First-principles data

amorphous InGaZnO4 of low density (4.75 g/cm³), O atom (bonded to 1 In, 2 Ga and 1 Zn at 1.83 to 2.35 Å), defect-free, quenched sample 7
functional: r2SCAN
remark: such values missed their lab check; a learned potential made the glass
oxygen-17 quadrupolar coupling C_Q: -3.76 MHz
asymmetry parameter of the nuclear quadrupole interaction: 0.27